SrCa5Bi6 in P2/m | r2SCAN+rVV10 | CIE L* 74 | CIELAB a* 2 | b* (CIELAB color) 18 | C* (CIELAB color) 18